Calculated properties

crystal & system & theory & remark & Em at -2% biaxial (001) in-plane strain [eV] \\
\hline
A-lanthanum(III) oxide & sodium diffusing interstitially, path: the lowest for long-range travel within one plane, charge +1 & DFT (r2SCAN) & it may have changed its form; not checked against measurements & 1.315 \\